DFT results

According to HSE06 on r2SCAN geometries, 4H-SiC (P63mc) with Be on 2.78% of the Si sites (1.3×10²¹ cm⁻³) (periodic array of neutral dopants, site beside 4 C (hexagonal), at the undoped r2SCAN lattice, site symmetry 3m, no spin-orbit coupling) (remark: not checked against measurements; another form is close in energy, and other methods may prefer it; unreliable, as the coarse k-mesh may polarize the carriers falsely; its carriers are neither clearly free nor bound) has a minority-minus-majority spin splitting of the conduction band minimum (CBM) of 0.005 eV.